DFT results

| Formula | Space group | System | experimental value | Functional | Remark | Result |
|---|---|---|---|---|---|---|
| La2GaGe3 | C2, #5 | - | - | SevenNet-0 (machine-learned potential) | doubtful: it relaxed to a cell whose proportions differ from the given one's by over 8% | highest Γ-point phonon frequency of the simulation cell 213.2 1/cm |
| KNaCuAs | Ama2 | - | - | DFT (LDA) | - | highest Γ-point phonon frequency of the simulation cell 302.4 1/cm |
| Mg3CdS4 | P-43m | - | - | r2SCAN+D4 | - | highest Γ-point phonon frequency of the simulation cell 346.3 1/cm; energy of mixing ΔE_mix (reference states: MgS and CdS, both in space group F-43m) 0.101 meV atom⁻¹ |
| BaMgSe2 | Pmmn | - | - | DFT-HSE06 | - | highest Γ-point phonon frequency of the simulation cell 290.8 1/cm |
| indium germanate (In2Ge2O7) | P21/c, #14 | - | - | DFT-PBEsol | - | highest Γ-point phonon frequency of the simulation cell 1023 1/cm |
| CaMgGe3 | Pmn21, #31 | - | - | PET-OMAD-S (machine-learned potential) | - | highest Γ-point phonon frequency of the simulation cell 322.3 1/cm |
| SrLaNO | R3m, #160 | - | - | r2SCAN+D3(BJ) | - | highest Γ-point phonon frequency of the simulation cell 475.2 1/cm |
| Ba6MgZnO8 | R32, #155 | - | - | DFT-r2SCAN | - | highest Γ-point phonon frequency of the simulation cell 649.0 1/cm; energy of mixing ΔE_mix (reference states: Ba3ZnO4 and Ba3MgO4, both in space group R-3c) -0.033 meV atom⁻¹ |
| BeCd3Se4 | P-43m, #215 | - | - | DFT-PBEsol | - | highest Γ-point phonon frequency of the simulation cell 434.1 1/cm; energy of mixing ΔE_mix (reference states: BeSe and CdSe, both in space group F-43m) 36.78 meV atom⁻¹ |
| ZnCd3As4O14 | C2, #5 | - | - | MACE-MPA-0 (machine-learned potential) | - | highest Γ-point phonon frequency of the simulation cell 878.1 1/cm |
| MnHfBr6 | R-3, #148 | on the lattice of MnPtBr6 | - | DFT-r2SCAN | - | highest Γ-point phonon frequency of the simulation cell 234.1 1/cm; largest single-site spin moment (m_max) 4.546 μ_B |
| CsKPdI2Cl2 | P2/m | - | - | DFT-HSE06 | - | highest Γ-point phonon frequency of the simulation cell 315.1 1/cm |
| AgAuCdSiS4 | I-4, #82 | - | - | DFT (LDA) | - | highest Γ-point phonon frequency of the simulation cell 500.6 1/cm |
| Sr2CaO3 | P-3m1, #164 | - | - | DFT-PBEsol | - | highest Γ-point phonon frequency of the simulation cell 466.3 1/cm |
| chalcopyrite silver gallium telluride | - | - | - | Hartree-Fock+SOC | - | highest Γ-point phonon frequency of the simulation cell 207.7 1/cm |
| iron(III) tantalate (FeTaO4) | F222, #22 | - | FeTaO4 (P42/mnm): ordered moment 2.96 μB (for Fe, 77 K) | DFT-PBEsol | - | highest Γ-point phonon frequency of the simulation cell 930.0 1/cm; largest single-site spin moment (m_max) 3.622 μ_B |